Computed values

We ran r²SCAN on a Zn atom (bonded to 4 O; to 5 O without the defect; 3.17 Å from the defect) at an O vacancy holding two H (charge +2; as one H on metal and a hydroxyl; the missing O was bonded to 1 Ga and 3 Zn; nearest metals Ga at 1.7 Å, Zn at 2.1 Å, Zn at 2.1 Å, Zn at 2.3 Å and Zn at 3.4 Å) in amorphous Ga-Zn-O with Ga:Zn = 1:5 (remark: such values missed their lab check; a learned potential made the glass) and found that its C_Q(⁶⁷Zn) is -16.2 MHz and its quadrupolar asymmetry parameter η$_Q$ is 0.36.
When a Zn atom (with a share of the trapped electrons; neighbours O at 1.98, 1.98 and 2.28 Å; nearest metal Ga at 2.38 Å; 2.39 Å from the defect) at interstitial H (charge -1; as a hydroxyl; nearest metals Ga at 2.3 Å, Zn at 2.4 Å, Zn at 2.6 Å, Zn at 2.7 Å and Zn at 2.9 Å) in amorphous Ga-Zn oxide (Ga:Zn = 1:1) is calculated with HSE06 on r²SCAN geometries (remark: such values missed their lab check; a learned potential made the glass; metals trap two of the electrons), the C_Q(⁶⁷Zn) is 27.9 MHz and the quadrupolar asymmetry parameter η$_Q$ is 0.69.